According to HSE06-D3(BJ)//r²SCAN+rVV10 with a ωB97M-V cluster correction, the reaction Si3H8(g) → SiH(SiH3)2* + H* (dissociative adsorption) at two bonded surface atoms (bare Si and bare Si) on otherwise H-passivated Si(110) surface (lateral cell area of 1.25 nm²) (remark: r2SCAN+rVV10 missed its lab check on barriers) has an Ea from the adsorbed state of 0.48 eV, an ETS relative to separated reactants of -0.24 eV, a backward reaction barrier of 2.41 eV and an energetic span δE, max(Ej − Ei) with state j after state i of 0.48 eV.
At the scalar-relativistic PBE0 level, a pair of neutral Ca and Cr atoms in vacuum (lowest state found, E(AB) − E(A) − E(B)) (remark: not checked against measurements) shows an interaction energy at a separation of 1.1 Å of 45.67 eV, an interaction energy at a separation of 1.2 Å of 29.76 eV, an interaction energy at a separation of 1.3 Å of 19.45 eV, an interaction energy at a separation of 1.4 Å of 12.84 eV, an interaction energy at a separation of 1.5 Å of 8.740 eV and an interaction energy at a separation of 1.6 Å of 6.183 eV.
According to r²SCAN-D4/SMD//B3LYP-D4 with 12 explicit outer waters, the reaction [Sn(C2H3N3)(H2O)3]²⁺ ⇌ [Sn(C2H3N3)(OH)(H2O)2]⁺ + H⁺ in aqueous solution (ligand, in any protonation state: 1,2,4-triazole) (remark: the same calculation in ωB97M-V/SMD missed its lab check; the method's mean absolute error on like measurements is 2.6 log units) has a −log₁₀ Ka (T = 25 °C) of 0.6.
According to ωB97M-V//ωB97X-D3(BJ), the ionizing collision of an electron with a free GaCl3(C2H4) molecule producing GaCl2(C2H4) + Cl⁺ + 2e (remark: not checked against measurements) has a thermodynamic threshold energy at 0 K of 17.14 eV.